Computed values

When Nb on Zr's site next to interstitial F in monoclinic ZrO2 (P21/c) (charge +1, spin 1/2, about C1 symmetry, nucleus: Nb with 7 O at 1.91 to 2.33 Å, part of the defect, 3.91 Å from the atom with the most spin) is calculated with DD-PBE0 on HSE06 geometries (remark: a lower, rearranged state exists), the net spin on the atom (in its Voronoi cell) is 0.000 electrons.

We ran r²SCAN on HSE06 geometries on a vacant gallium site complexed with substitutional silicon on the gallium site in zincblende gallium phosphide (F4̄3m) (charge -1, spin 1/2, about C1 symmetry, nucleus: Ga with 4 P at 2.35 to 2.38 Å, 2.35 Å from the atom with the most spin) and found that its net spin on the atom (in its Voronoi cell) is 0.006 electrons.

We ran HSE06 on substitutional lanthanum on the hafnium site complexed with substitutional lanthanum on the hafnium site in hafnium oxide (Pca2₁) (charge -1, spin 1/2, about C1 symmetry, nucleus: La with 8 O at 2.22 to 3.01 Å, part of the defect, 6.37 Å from the atom with the most spin) (remark: this charge is never the stable one; the defect's images may have set the spin's place; the electron may be partly the host's own) and found that its net spin on the atom (in its Voronoi cell) is 0.000 electrons.

When a substitutional molybdenum dopant in diamond (carbon) (charge +1, spin 1/2, about C2v symmetry, nucleus: Mo with 12 C at 1.85 to 2.57 Å, part of the defect and with the most spin) is calculated with r²SCAN on HSE06 geometries, the net spin on the atom (in its Voronoi cell) is 0.745 electrons.